DFT results

When GeSi7C8 [Pm, monoclinic] is calculated with r2SCAN (remark: without LO-TO splitting), the highest Γ-point phonon frequency is 915 cm⁻¹.